Calculated properties

compound; case; theory; remark; result
the reaction HCOOH* → HCO* + OH* on Ru(10-15) precovered with 8.9 O per nm²; 1.35 nm² cell; optB88-vdW//rev-vdW-DF2; "the same calculation in rev-vdW-DF2 missed its lab check on clean surfaces' barriers; the layer rearranges into a higher form than its reference, and a lower one may exist; the barrier may be too high, as the path starts above the reactants' lowest state; the search may have missed a lower arrangement of the layer"; reverse barrier height, Eb,rev, from products at infinite separation on the surface 1.02 eV
surface reaction Si2H6* → SiH3SiH2* + H* over Ir(111) at a Me-amd coverage of 2.5 per nm²; 1.61 nm² cell, Me-amd: N,N'-dimethylacetamidinate; optB88-vdW//rev-vdW-DF2; "the same calculation in rev-vdW-DF2 missed its lab check on clean surfaces' barriers; a bond is so stretched that an adsorbate may be little more than its pieces; the saddle is mainly another motion than the bond's breaking; further bonds break past the saddle"; reverse barrier height, Eb,rev, from products at infinite separation on the surface 2.24 eV
cleavage of Si2H6* into SiH3SiH2* + H* on a tetragonal WSi2(112) slab terminated by Si and pre-covered by 4.8 CH3 per nm²; surface cell area 1.24 nm²; RPBE//rev-vdW-DF2; the layer rearranges into a higher form than its reference, and a lower one may exist; reverse barrier height, Eb,rev, from products at infinite separation on the surface 0.34 eV
the reaction SiH3CH3* → SiH2CH3* + H* on Si-terminated NbSi2(10-12) precovered with 13.7 Si per nm²; 1.53 nm² cell; RPBE//rev-vdW-DF2; the layer has a lower arrangement that the search missed; "reverse barrier height, Eb,rev, from products at infinite separation on the surface 1.76 eV; saddle-point energy with respect to the gaseous reactant 1.08 eV"
elementary step N2O* → N2* + O* on C6H6-covered Mo(110) with 1.7 preadsorbed C6H6 per nm²; surface cell area 1.75 nm²; RPBE//rev-vdW-DF2; -; "reverse barrier height, Eb,rev, from products at infinite separation on the surface 3.24 eV; saddle-point energy with respect to the gaseous reactant -1.70 eV"
the reaction NiCl2* + H* → NiCl* + HCl* on Ni/Si-terminated NiSi(111) precovered with 2.6 H per nm²; 1.16 nm² cell; rev-vdW-DF2; "this method missed its lab check on clean surfaces' barriers; the layer rearranges into a higher form than its reference, and a lower one may exist; the barrier may be too low, as DFT didn't follow the whole path"; reverse barrier height, Eb,rev, from products at infinite separation on the surface 0.20 eV
SiH2I2* → SiHI2* + H* on Br-precovered, Si-terminated Mo3Si(110) (7.4 Br/nm²); surface cell area 1.35 nm²; RPBE//rev-vdW-DF2; "the layer rearranges into a higher form than its reference, and a lower one may exist; an adsorbed state may be short-lived; only an estimate, as no saddle converged"; reverse barrier height, Eb,rev, from products at infinite separation on the surface 0.23 eV
cleavage of SiH3Cl* into SiH3* + Cl* on a CoSi2(111) slab terminated by Si and pre-covered by 1.3 diisopropylacetamidinate per nm²; 1.49 nm² cell, iPr-amd: N,N'-diisopropylacetamidinate; RPBE//rev-vdW-DF2; -; "reverse barrier height, Eb,rev, from products at infinite separation on the surface 1.89 eV; saddle-point energy with respect to the gaseous reactant 1.86 eV"